Compound  System  Theory  Ge-Ge distance (bond to the leaving group) [Å]  Magnitude of the imaginary frequency [cm-1]  Ge-O distance (forming bond) [Å]  Angle between the forming bond and the bond to the leaving group [degrees]
the second transition state in the aqueous cleavage of the Ge-Ge bond of Ge(OGeH3)(GeH3)2-GeH3 (a cluster model of germanium under its native oxide) by F⁻  3 further explicit waters, etchant at 1 mol/L, direct path with no adduct; at this point: Ge-O forms and H transfer  B3LYP-D4/C-PCM  4.379  1404  2.072  40